| Compound | Case | Functional | Remark | Initial-state ΔBE(O 1s) vs. the O mean in the defect-free film [eV] | O 1s binding energy shift in the initial-state approximation, relative to the same atom without the defect [eV] |
|---|---|---|---|---|---|
| amorphous In-Zn oxide (In:Zn = 2:1) | O atom (bonded to 2 In and 2 Zn; 2.72 Å from the defect) at interstitial H (charge -1; as H on metal; nearest metals Zn at 1.9 Å, In at 2.0 Å, Zn at 2.1 Å, Zn at 2.8 Å and In at 3.3 Å) | DFT (r2SCAN) | not checked against measurements; a learned potential made the glass; usually not the lowest form at this charge; without the cell's charged background, about 0.2 eV higher per unit of positive charge; with the core hole its sign may differ | -0.24 | -0.18 |